Calculations on rhombohedral K2Sr2Te3 [R-3m, #166] with G0W0 with spin-orbit coupling yield a calculated E_gap of 3.47 eV.

Calculations on orthorhombic KCoB3O6 [C222_1, #20] with hybrid DFT (HSE06) yield a calculated E_gap of 4.73 eV.

Calculations on trigonal ordered Hg0.25Cd0.75 [P-3m1, #164] with r2SCAN+rVV10 yield a calculated E_gap of 0.00 eV.

With DFT (r2SCAN), we obtain for Nb8Si11As5 [Pmm2] a mean atomic volume of 15.9 Å³/atom.

Calculations on Ca4Ag7Co15Mn6O42 [P3] with r2SCAN+U+rVV10 (remark: the magnetic order is undecided) yield a magnetic moment of 0.24 Bohr magnetons per atom.

With DFT (r2SCAN), we obtain for rhombohedral TiNb15Co16Ge12Si4 [R3m, #160] an average energy of a set of vacancies of 2.84 eV.

With r2SCAN+U, we obtain for tetragonal Mn2GeO6 [P4_2/mnm, #136] a modulus of rigidity of 135 GPa and a Young's modulus (Y) of 343 GPa.

Calculations on interstitial H in Ca6MgCu22 [Fm-3m] with DFT (r2SCAN) yield a binding energy (BE) of one additional H atom of 0.97 eV, a partial atomic volume of a single added H atom of -4.9 Å^3 and a change in total magnetic moment of the cell on adding one H atom of 0.00 μ_B.

Calculations on orthorhombic Y2Cd5O8 [Immm, #71] with DFT (r2SCAN) yield a K0 of 125 GPa.

Calculations on hexagonal Mg3Co [P6_3cm, #185] with DFT (r2SCAN) yield a mean atomic volume of 19.1 Å³/atom.

With DFT (r2SCAN), we obtain for monoclinic BaSrOCl2 [C2/m, #12] a mean atomic volume of 26.9 Å³/atom.

With r2SCAN+rVV10, we obtain for rhombohedral In6IrO12 [R-3, #148] a K0 of 175 GPa.